Simulation summary

According to r2SCAN + T-matrix and Boltzmann transport, phosphorus-site silicon in zinc-blende BP (charge -1, no free-carrier scattering, 1e20 defects/cm³) (remark: this method missed its lab check on dopants that give free carriers; the change in the bonds probably reaches beyond the atoms calculated) has a mean inverse phonon lifetime at 1.5 THz from the defect mass difference alone of 0.00030 ns⁻¹, a mean inverse phonon lifetime at 2 THz from the defect mass difference alone of 0.00096 ns⁻¹, a mean inverse phonon lifetime at 3 THz from the defect mass difference alone of 0.0052 ns⁻¹, a mean inverse phonon lifetime at 4 THz from the defect mass difference alone of 0.018 ns⁻¹, a mean inverse phonon lifetime at 6 THz from the defect mass difference alone of 0.14 ns⁻¹ and a mean inverse phonon lifetime at 8 THz from the defect mass difference alone of 0.79 ns⁻¹.

At the RPBE//rev-vdW-DF2 level, the F* adlayer on a tetragonal MoSi2(110) slab (Mo/Si termination) (1.25 nm² cell) (remark: not checked against measurements; the surface itself rearranges; at best metastable in rev-vdW-DF2) shows a mean energy of formation per adsorbate from F2(g) at 11.2 per nm² of -3.12 eV and a mean energy of formation per adsorbate from F2(g) at 13.6 per nm² of -2.98 eV.

According to HSE06 on r2SCAN geometries, an In atom (bonded to 5 O; 2.33 Å from the defect) at interstitial H (charge -1; as a hydroxyl; nearest metals In at 2.3 Å, In at 2.5 Å, Zn at 2.5 Å, In at 2.6 Å and In at 2.8 Å) in amorphous oxide with a metal composition of In:Ga:Zn = 4:2:3 (remark: such values missed their lab check, which had only other elements; a learned potential made the glass; metals trap two of the electrons, and in HSE06 such forms are almost never as stable as charge +1; the sign means little, as η is near 1) has a ¹¹⁵In nuclear quadrupole coupling constant (C_Q) of 252 MHz.

At the scalar-relativistic CCSD(T) level, an isolated pair of neutral Be and Mg atoms (lowest electronic state found, head-on collision, by centre-of-mass energy) (remark: not checked against measurements; less sure, as one determinant describes the pair poorly) shows a minimum internuclear distance at a collision energy of 10 eV of 1.299 angstrom and a minimum internuclear distance at a collision energy of 30 eV of 0.887 angstrom.